Compound & Symmetry & Case & Method & Remark & Result \\
\hline
BaPdSi3 (barium palladium silicide) & #107 & - & AM05 & - & near-Fermi-level density of states (DOS, window half-width ≈ 0.2 eV) 0.376 states/eV per atom \\
AuIn2Sn2Sb (gold indium tin antimonide) & #166 & (11-20) surface, 8.1 Å film & DFT (r2SCAN) & - & near-Fermi-level density of states (DOS, window half-width ≈ 0.2 eV) 0.530 states/eV per atom \\
V4AlSe8 (vanadium aluminum selenide) & #216 & (001) surface, 10.1 Å film & DFT-PBEsol & - & near-Fermi-level density of states (DOS, window half-width ≈ 0.2 eV) 0.399 states/eV per atom; spin polarization near EF 18.01 %; maximum site-projected spin moment 1.302 Bohr magnetons \\
Ti5AlSb2 & I4/mcm & (101) surface, 4.6 Å film & HISS & - & near-Fermi-level density of states (DOS, window half-width ≈ 0.2 eV) 0.594 states/eV per atom \\
SrIr2Si2 (strontium iridium silicide) & #139 & (100) surface, 8.2 Å film & DFT (LDA) & - & near-Fermi-level density of states (DOS, window half-width ≈ 0.2 eV) 0.402 states/eV per atom \\
Ba2VS4 (barium vanadium sulfide) & #139 & - & DFT (r2SCAN) & - & near-Fermi-level density of states (DOS, window half-width ≈ 0.2 eV) 0.378 states/eV per atom; spin polarization near EF 93.56 %; maximum site-projected spin moment 1.152 Bohr magnetons \\
intermetallic Mn2Fe3Al3 & #71 & (010) surface, 3.9 Å film & DFT (r2SCAN) & - & near-Fermi-level density of states (DOS, window half-width ≈ 0.2 eV) 0.738 states/eV per atom; spin polarization near EF 26.61 %; maximum site-projected spin moment 2.613 Bohr magnetons \\
TaMo5 & P-3m1 & (11-20) surface, 6.7 Å film & hybrid DFT (HSE06) & doubtful & near-Fermi-level density of states (DOS, window half-width ≈ 0.2 eV) 0.711 states/eV per atom \\
Ni3Te2Se4 & C2/m & (110) surface, 14.4 Å film & DFT (LDA) & - & near-Fermi-level density of states (DOS, window half-width ≈ 0.2 eV) 0.655 states/eV per atom \\
intermetallic PdNiAuIn2 & #156 & - & r²SCAN+rVV10 & - & near-Fermi-level density of states (DOS, window half-width ≈ 0.2 eV) 0.459 states/eV per atom \\
intermetallic HfZr2Zn3 & #123 & (110) surface, 7.0 Å film & AM05 & - & near-Fermi-level density of states (DOS, window half-width ≈ 0.2 eV) 1.169 states/eV per atom \\
BaMg2Si2 (barium magnesium silicide) & #139 & (100) surface, 11.5 Å film & HSEsol & doubtful & near-Fermi-level density of states (DOS, window half-width ≈ 0.2 eV) 0.240 states/eV per atom \\
intermetallic CrRh8 & #139 & - & DFT-PBEsol & - & near-Fermi-level density of states (DOS, window half-width ≈ 0.2 eV) 1.012 states/eV per atom; modulus of rigidity (Hill average) 175.3 GPa; Young's modulus E in the Hill approximation 439.0 GPa; single-crystal elastic constant C11 547.4 GPa; single-crystal elastic constant C12 120.2 GPa; single-crystal elastic constant C13 215.0 GPa \\
intermetallic PtPd2Cu & #63 & (010) surface, 7.7 Å film & hybrid DFT (HSE06) & doubtful & near-Fermi-level density of states (DOS, window half-width ≈ 0.2 eV) 0.838 states/eV per atom \\
intermetallic Ag4Cu & #129 & (100) surface, 4.3 Å film & DFT (r2SCAN) & - & near-Fermi-level density of states (DOS, window half-width ≈ 0.2 eV) 0.305 states/eV per atom \\
Hf2Ni4ZnAl & P-3m1 & (10-10) surface, 10.5 Å film & r²SCAN+rVV10 & - & near-Fermi-level density of states (DOS, window half-width ≈ 0.2 eV) 0.540 states/eV per atom \\
intermetallic WMoIrAg & - & film, in (001) orientation,, about 10 Å thick (on the ordered crystal's own axes), with Nb for the outermost Mo & rev-vdW-DF2 & - & near-Fermi-level density of states (DOS, window half-width ≈ 0.2 eV) 0.725 states/eV per atom \\
HfSbTe & #71 & (100) surface, 5.8 Å film & DFT-PBEsol & doubtful & near-Fermi-level density of states (DOS, window half-width ≈ 0.2 eV) 0.411 states/eV per atom \\
La3Cr2N6 & I4/mmm & (101) surface, 7.5 Å film & DFT-PBEsol & - & near-Fermi-level density of states (DOS, window half-width ≈ 0.2 eV) 0.388 states/eV per atom; spin polarization near EF 16.46 % \\
intermetallic Ta2PtPd4 & #12 & - & TM & - & near-Fermi-level density of states (DOS, window half-width ≈ 0.2 eV) 0.510 states/eV per atom \\
intermetallic MgScHf & - & film, in (100) orientation,, about 8 Å thick, with Ag for the outermost Mg & DFT (LDA) & - & near-Fermi-level density of states (DOS, window half-width ≈ 0.2 eV) 1.344 states/eV per atom \\
intermetallic Sc2NbZn & #123 & - & rVV10 & - & near-Fermi-level density of states (DOS, window half-width ≈ 0.2 eV) 0.960 states/eV per atom; average Fermi velocity 2.708 10⁵ m/s \\
intermetallic Mg2In7 & #162 & (0001) surface, 7.3 Å film & DFT (r2SCAN) & doubtful: the k-mesh, or the interpolation on it, may be too coarse & near-Fermi-level density of states (DOS, window half-width ≈ 0.2 eV) 0.462 states/eV per atom \\
NbPtGe (niobium platinum germanide) & #62 & (001) surface, 7.5 Å film & r²SCAN+SOC & - & near-Fermi-level density of states (DOS, window half-width ≈ 0.2 eV) 0.652 states/eV per atom \\